Q: What does r2SCAN give for an O atom (bonded to 2 Ga and 1 Zn; 3.87 Å from the defect) at an O vacancy holding two H (charge +2; as one H on metal and a hydroxyl; the missing O was bonded to 2 Ga and 1 Zn; nearest metals Ga at 1.8 Å, Ga at 1.9 Å, Zn at 2.3 Å, Zn at 2.7 Å and Zn at 3.6 Å) in amorphous Ga-Zn-O with Ga:Zn = 1:2 (remark: such values missed their lab check; a learned potential made the glass)?
A: The C_Q (e²qQ/h) of ¹⁷O is 5.63 MHz and the η_Q is 0.07.

Task: estimate the DD-RSH-CAM result for Ru replacing B in cubic boron nitride.
Answer: 300 K emission peak width (FWHM) for capture of a VBM hole by the 0 charge state 0.65 eV

Task: estimate the optB88-vdW//rev-vdW-DF2 result for NO* dissociation to N* and O* on the Al-terminated θ-CuAl2(001) surface (remark: not checked against measurements).
Answer: Δ_rE for separately adsorbed species -3.76 eV

Q: What does DD-r2SCAN give for Se replacing O in InGaZnO4 (indium gallium zinc oxide) (space group P2/m, monoclinic) (ordered cation arrangement, at the O site with 2 Ga and 2 Zn nearest neighbours, mean distance 2.03 Å, net magnetization 1 μB in charge state +3 and 0 μB in charge state +2, metastable structure in charge state +3) (remark: one charge is never the lowest (negative U); the carrier changes its orbital on the way; such barriers missed their lab check, and real ones can be far lower)?
A: The electron capture barrier from Marcus theory (initial charge state +3) is 1.40 eV, the ΔE_b for hole capture, q = +2 (classical, from potential energy curves along the configuration coordinate) is 0.10 eV and the hole capture barrier from Marcus theory (initial charge state +2) is 0.11 eV.

Q: What does ωB97M-V//ωB97X-D3(BJ) give for the gas-phase addition MoO2Br2 + N2H4 → MoO(NH2NH)(OH)Br2 (remark: not checked against measurements)?
A: The enthalpy of the singlet transition state relative to the separated reactants at 298 K is 59.7 kJ/mol.

Task: estimate the PBEsol on rescaled r2SCAN geometries result for interstitial C in Ti (titanium) (space group P6_3/mmc, hexagonal) (lowest-energy site, C coordinated by 6 Ti, C from CH4 with H2 released) (remark: the same calculation in r2SCAN missed its lab check on heats of solution).
Answer: dissolution energy neglecting zero-point vibrations -0.35 eV and solution energy including r2SCAN zero-point energy -0.89 eV

Q: What does PBEsol on rescaled r2SCAN geometries give for a free-standing (001) nanofilm (thickness 0.84 nm) of NiSi (nickel monosilicide) (space group Pnma, orthorhombic) (12-atomic-layer slab, both surfaces Si-terminated, unrelaxed spacing of 0.59 Å to the subsurface Ni layer, ordered Cl adlayer (5.9 atoms/nm²) on the top surface, T = 300 K, transport along [010]) (remark: not checked against measurements)?
A: The Sharvin conductance per unit width with E_F shifted by -0.2 eV is 6.25 G₀/nm, the Sharvin conductance per unit width with E_F shifted by -0.1 eV is 6.14 G₀/nm, the Sharvin conductance per unit width with E_F shifted by +0.1 eV is 6.67 G₀/nm and the Sharvin conductance per unit width with E_F shifted by +0.2 eV is 6.53 G₀/nm.

Q: What does RPBE give for W_Si substitutional defect at the coincidence-site interface of tetragonal-phase WSi2(110) and N-terminated TiN(111) (4:9 surface-cell coincidence at 0.2° rotation, TiN strained by 1.2% and 0.4%, one antisite atom per 0.71 nm²) (remark: the same calculation in r2SCAN missed its lab check; an idealized interface, with no sites tried inside the TiN)?
A: The work-of-separation change per antisite atom, Rice–Wang, TiN fracture surface (embrittling if negative) is 0.85 eV.

Task: estimate the ωB97M-V/SMD//B3LYP-D4 result for the intermediate in the aqueous cleavage of the Ge-Si bond of Ge(SiH3)(OH)2-SiH3 (a cluster model of SiGe) by HF2⁻ (4 further explicit waters, etchant at 1 mol/L, direct path with no adduct; at this point: with the bond broken and a new group on the center).
Answer: IAO partial charge of the central Ge 1.37 e, partial charge on the leaving silicon from intrinsic atomic orbital analysis -0.28 e and Wiberg bond order of the new Ge–F bond 0.61

Q: What does HSE06-D3(BJ)//r2SCAN+rVV10 give for the reaction Mo(CO)6 → Mo(CO)5* + CO at a full inhibitor layer of 2,2,6,6-tetramethyl-3,5-heptanedione (enol) (bound by Hthd + OH* → C11H19O2* + H2O; 1.8 per nm²), less one molecule per cell, on a-Al2O3 with a surface OH coverage of 7.2 per nm² (1.11 nm² surface unit cell) (remark: not checked against measurements; one patch of a glass that a learned potential made; the slab has a lower form)?
A: The saddle-point energy relative to the isolated reactants is 0.45 eV, the reaction barrier from the adsorbed state is 1.23 eV, the ΔE, separated reactants → adsorbed products is -0.28 eV and the overall reaction energy, separated reactants to separated products is -0.04 eV.

Q: What does B2GP-PLYP-D3(BJ)//ωB97X-D3(BJ) give for the gas-phase dissociative ionization e⁻ + Si(OMe)3(OEt) → Si(OMe)3 + OEt⁺ (rearranged) + 2 e⁻ (remark: not checked against measurements)?
A: The thermodynamic threshold (T = 0 K) is 11.60 eV.

Q: What does r2SCAN+rVV10 give for a slab model of the orthorhombic Pca21 ZrO2 (111) surface (free-standing, 4 cation layers) (polar along c, each face carrying 4 H2O per 46 Å² cell, with 1 H⁺ fewer on the positive face and 1 more on the negative face) (remark: not checked against measurements)?
A: The mean cation–O bond length for 3-coordinate O on the positively polarized surface is 2.14 Å, the average net atomic charge (Bader) of oxygen with 3 cation neighbors at the polarization's positive face is -1.31 e, the mean cation–O bond length for 4-coordinate O on the positively polarized surface is 2.20 Å, the average net atomic charge (Bader) of oxygen with 4 cation neighbors at the polarization's positive face is -1.34 e, the average cation–OH bond length for 1-fold coordinated OH on the positive polar surface is 2.12 Å and the mean Bader charge on OH bonded to 1 cation at the positive polar face is -0.70 e.